Computed values

Cd5MgSSe5 [R3] was studied in PBEsol (remark: doubtful), where its average ε∞ equals 6.768 and its isotropically averaged refractive index n(λ → ∞) equals 2.602. monoclinic SrGeAs₂O₈ [C2/m, #12] (on the lattice of BaGeAs2O8) was studied in r2SCAN, where its average ε∞ equals 3.047 and its isotropically averaged refractive index n(λ → ∞) equals 1.746. Within r2SCAN, HfNb2O7 [Pa-3] (on the lattice of HfV2O7) is found to have an average ε∞ of 3.454, an isotropically averaged refractive index n(λ → ∞) of 1.859 and a signed birefringence (nε − nω) of 0.000. cubic Cs₂CaCdBr₆ [Fm3̄m, #225] was studied in PBEsol, where its average ε∞ equals 3.489, its isotropically averaged refractive index n(λ → ∞) equals 1.868 and its signed birefringence (nε − nω) equals 0.000. cubic caesium silver indium chloride was studied in PBEsol (remark: doubtful), where its average ε∞ equals 4.006 and its isotropically averaged refractive index n(λ → ∞) equals 2.002. Within PBEsol, ScGa5N6 [Cm] is found to have an average ε∞ of 6.252 and an isotropically averaged refractive index n(λ → ∞) of 2.500. triclinic Be₄Zn₃CdSe₈ [P1, #1] was studied in PBEsol, where its average ε∞ equals 6.749 and its isotropically averaged refractive index n(λ → ∞) equals 2.598. monoclinic Cd₃Nb₂O₈ [C2/m, #12] was studied in r2SCAN+D3(BJ)-ATM, where its average ε∞ equals 3.932 and its isotropically averaged refractive index n(λ → ∞) equals 1.983.